Computed values

r²SCAN predicts that CsKFe2O4 [I-4] has a calculated density of 4.21 g/cm³ and an atomization energy per atom of 4.55 eV atom⁻¹.
HSEsol gives Ba3Bi2Si3O12 [P2_1/m] a mean atomic volume of 15.4 Å³/atom.
r²SCAN gives LuRhO3 [Pnma] a net magnetization of 0.00 μB per atom.
GGA-PBE predicts that Mo5CoB4 [P4/m] has a maximum local moment m_max of 0.49 μ_B, a Js of 0.00 T, a magnitude of the spin polarisation P at the Fermi energy of 0.0 % and an energy of the lowest non-ferromagnetic order relative to the ferromagnetic state of -6 meV per magnetic atom.
r2SCAN+rVV10 predicts that BiBeCl5 [C2/c] has a formation enthalpy of -1.40 eV atom⁻¹.
a test of r2SCAN+U+rVV10's magnetic order (no splitting calculated) predicts that Ni2GeCl6 [Pnnm] has a mean altermagnetic spin-splitting energy calculated with the HSE06 hybrid functional of 0.000 eV.
r2SCAN+U predicts that Pb2VTcO6 [C2/m] has a calculated density of 8.96 g/cm³ and an energy relative to competing phases of 47 meV/atom.
r2SCAN+U gives K3NiF6 [C2/m] a mean atomic volume of 16.1 Å³/atom.
GGA-PBEsol gives Ti4FeGe3 [I4/mcm] a maximum local moment m_max of 1.75 μ_B, a Js of 0.00 T, a magnitude of the spin polarisation P at the Fermi energy of 0.0 % and an energy of the lowest non-ferromagnetic order relative to the ferromagnetic state of -19 meV per magnetic atom.
r²SCAN gives Ti5ZnGa2 [I4/mcm] a net magnetization of 0.00 μB per atom.
HSEsol predicts that SrCa2P2 [P-3m1] has a calculated lowest direct bandgap of 2.67 eV, a calculated density of 2.74 g/cm³ and an energy relative to competing phases of -34 meV/atom.
HSEsol gives RbAuI3 [I4/mmm] a net magnetization of 0.00 μB per atom.
HSE predicts that K2Se3 [Cmc2_1] has a calculated bandgap energy of 1.51 eV.
r2SCAN+U+rVV10 predicts that RbMnO2 [Pmmn] has a maximum local moment m_max of 3.33 μ_B, a Js of 0.00 T and an energy of the lowest non-ferromagnetic order relative to the ferromagnetic state of -48.5 meV per magnetic atom.
GGA-PBE gives HfSi2N4 [I-4] a calculated density of 5.72 g/cm³, an energy relative to competing phases of 180 meV/atom and an atomization energy per atom of 6.29 eV atom⁻¹.
HSE predicts that BiBO3 [P2_1/c] has a net magnetization of 0.00 μB per atom.